Calculated properties

hybrid DFT (HSE06) run on C_O + H near the interface of amorphous SiO2 on amorphous InGaZnO4, in the amorphous InGaZnO4, 1.7 Å away from interface 1 (remark: one site in one model; includes a wider rearrangement of the stack; an unsure charge correction; its depth differs with its charge; the passivant doesn't stay bonded at the defect; a nearby site is lower; a lower state of another sort isn't counted; not checked against measurements) finished: Eb (positive if bound) vs. interstitial H 6.0 Å into amorphous InGaZnO4, EF at the valence band maximum of amorphous InGaZnO4 = -0.07 eV, binding energy versus interstitial H 6.0 Å into amorphous InGaZnO4, positive if bound, EF at the center of the a-InGaZnO4 band gap = -0.07 eV, Eb(H) referenced to H interstitial 6.0 Å inside a-InGaZnO4, bound > 0, EF = EC of a-InGaZnO4 = -0.07 eV